{"formula": "In3Al3N4Sb2", "sg": "P3m1", "xc": "r²SCAN", "density of states within about 0.4 eV of the Fermi energy [states/eV per atom]": 0.178}
{"formula": "Al4N3P", "sg": "Pm", "xc": "LDA", "remark": "doubtful: it includes the strain energy of another functional's geometry", "ΔH_f [eV atom⁻¹]": -1.18}
{"formula": "zirconium titanium nitride ZrTiN2", "sg": "P4/mmm", "case": "+2.25% biaxial strain parallel to (100)", "xc": "r²SCAN", "density of states within about 0.2 eV of the Fermi energy [states/eV per atom]": 0.435, "⟨v_F⟩ [10⁵ m/s]": 7.022, "E_strained − E_unstrained [meV/atom]": 18.24, "direction-averaged in-plane stress σ_ip (positive for tension) [GPa]": 11.48}
{"formula": "In5PAs4", "sg": "Cm", "case": "-1.5% biaxial strain parallel to (001)", "xc": "r²SCAN", "volume per atom [Å^3/atom]": 27.5}